First-principles data

Task: estimate the r²SCAN result for the scandium tin antimonide Sc5Sn2Sb2 in Cmce.
Answer: maximum ρλ over the transport axes 82.2 ×10⁻¹⁶ Ω m² and current spin polarisation P 15 %

Task: estimate the r²SCAN result for the titanium platinum carbide Ti5Pt2C3 in R-3m.
Answer: g(EF) 0.67 per eV per atom

Task: estimate the r²SCAN result for the Hf-Zr compound Hf3Zr2 in Cmcm.
Answer: g(EF) 0.68 per eV per atom

Task: estimate the r2SCAN+U result for AlTiO3 in P1.
Answer: compression modulus 226 GPa